{"compound": "Ti4RhPd", "space_group": "P4/mmm", "system": "(101) surface, 11.6 Å film", "method": "PBEsol", "workfunction [eV]": 3.35}
{"compound": "AsGa₄In₂P₅", "space_group": "P3m1", "system": "lead substituting for gallium (Pb_Ga) (site 2 of 4), x_Pb = 25%", "method": "r2SCAN", "lattice constant a [angstrom]": 4.043, "c [angstrom]": 20.63, "⟨d_NN⟩ (dopant site, 4-fold coordination) [angstrom]": 2.764, "volume change per atom [%]": 8.356}